Crystal & Space group & Functional & Result \\
\hline
triclinic Sr(HF)2(HF2)F & P1 & HSE & theoretical minimum vertical gap between the valence and conduction bands 9.55 eV \\
SrZnOS & P63mc & r²SCAN & theoretical Kane energy at the minimum direct band gap 9.13 eV; theoretical energy of the absorption threshold above the fundamental gap 0.03 eV \\
monoclinic Rb2TaO3(OH) & Cm & r²SCAN & V/N 15.0 Å^3/atom \\
Cu2Th5P2O8 & I4/mmm & r²SCAN & E_f -3.24 eV/atom \\